First-principles data

formula & system & method & remark & log10 rate constant (cm3 molecule-1 s-1, 100 °C, high-P limit) & log10 rate constant (cm3 molecule-1 s-1, 200 °C, high-P limit) & log10 rate constant (cm3 molecule-1 s-1, 300 °C, high-P limit) & log10 rate constant (cm3 molecule-1 s-1, 400 °C, high-P limit) \\
\hline
gas-phase silyl group transfer between RuOF$_{4}$ and SiHCl$_{3}$ producing RuO(SiCl$_{3}$)F$_{3}$ and HF & - & transition-state theory with Eckart tunneling on PBE0-D3(BJ)//ωB97X-D3(BJ) & not checked against measurements & -32.2 & -28.6 & -26.2 & -24.4 \\
the gas-phase addition MoOCl4 + HF → Mo(OH)Cl4F & - & transition-state theory with Eckart tunneling on PW6B95-D3(BJ)//ωB97X-D3(BJ) & not checked against measurements; may be far slower at low pressure & -27.7 & -24.7 & -22.6 & -21.2 \\
gas-phase ligand exchange Pt(CH$_{3}$)$_{2}$(cod) + TiCl$_{4}$ → Pt(CH$_{3}$)(cod)Cl + Ti(CH$_{3}$)Cl$_{3}$ & cod: 1,5-cyclooctadiene & transition-state theory with Eckart tunneling on PBE0-D3(BJ)//ωB97X-D3(BJ) & not checked against measurements & -24.7 & -22.9 & -21.7 & -20.8 \\
gas-phase reaction Rh(hfac)(CO)$_{2}$ + SiH$_{2}$Cl$_{2}$ → RhH(SiHCl$_{2}$)(hfac)(CO)$_{2}$ & hfac: hexafluoroacetylacetonate & transition-state theory with Eckart tunneling on r2SCAN-D4//ωB97X-D3(BJ) & the same calculation in ωB97M-V missed its lab check on rates; may be far slower at low pressure & -20.9 & -19.8 & -19.0 & -18.4 \\
gas-phase proton-transfer ligand exchange between WOCl$_{4}$ and CH$_{3}$C(O)OH forming WO(CH$_{3}$C(O)O)Cl$_{3}$ + HCl & - & transition-state theory with Eckart tunneling on CCSD(T)//ωB97X-D3(BJ) & the same calculation in ωB97M-V missed its lab check on rates; overstated, as the saddle lies below the reactants; its basis overbinds saddles with such heavy atoms, so the barrier is probably too low & -12.4 & -12.8 & -13.1 & -13.3 \\
Si(CH$_{3}$)$_{3}$ + CH$_{3}$Cl abstraction channel of the gas-phase SiCl(CH$_{3}$)$_{3}$ + CH$_{3}$ reaction & - & transition-state theory with Eckart tunneling on PBE0-D3(BJ)//ωB97X-D3(BJ) & - & -32.6 & -28.4 & -25.6 & -23.7 \\
gas-phase formation of Ta(CH$_{3}$)$_{3}$ClI and HCl from Ta(CH$_{3}$)$_{3}$Cl$_{2}$ and HI by protonolysis & - & transition-state theory with Eckart tunneling on CCSD(T)//ωB97X-D3(BJ) & the same calculation in ωB97M-V missed its lab check on rates; its basis overbinds saddles with such heavy atoms, so the barrier is probably too low & -22.3 & -20.4 & -19.1 & -18.2 \\
gas-phase ligand-exchange reaction ReF$_{6}$ + Al(C$_{2}$H$_{5}$)$_{3}$ → Re(C$_{2}$H$_{5}$)F$_{5}$ + Al(C$_{2}$H$_{5}$)$_{2}$F & - & transition-state theory with Eckart tunneling on PBE0-D3(BJ)//ωB97X-D3(BJ) & not checked against measurements; strong spin-orbit coupling is left out & -17.3 & -17.0 & -16.7 & -16.5 \\
gas-phase protolysis SiH(N(CH3)2)3 + HBr → SiBr(N(CH3)2)3 + H2 & - & transition-state theory with Eckart tunneling on ωB97M-V//ωB97X-D3(BJ) & this method missed its lab check on rates & -27.1 & -24.1 & -22.1 & -20.7 \\
gas-phase ligand-exchange reaction GeH$_{4}$ + AlI$_{3}$ → GeH$_{3}$I + AlHI$_{2}$ & - & transition-state theory with Eckart tunneling on CCSD(T)//ωB97X-D3(BJ) & not checked against measurements; its basis overbinds saddles with such heavy atoms, so the barrier is probably too low & -26.2 & -23.4 & -21.6 & -20.3 \\
ScBr$_{2}$ + CH$_{3}$Br abstraction channel of the gas-phase ScBr$_{3}$ + CH$_{3}$ reaction & - & transition-state theory with Eckart tunneling on CCSD(T)//ωB97X-D3(BJ) & not checked against measurements; in ωB97M-V at 300 °C it's limited by the products' separation, so only an upper bound; its basis overbinds saddles with such heavy atoms, so the barrier is probably too low & -31.1 & -26.5 & -23.5 & -21.4 \\
gas-phase formation of Zr(CH$_{3}$O)$_{3}$Cl and HCl from Zr(CH$_{3}$O)$_{2}$Cl$_{2}$ and CH$_{3}$OH by protonolysis & - & transition-state theory with Eckart tunneling on CCSD(T)//ωB97X-D3(BJ) & the same calculation in ωB97M-V missed its lab check on rates; its basis overbinds saddles with such heavy atoms, so the barrier is probably too low & -16.1 & -15.8 & -15.5 & -15.4 \\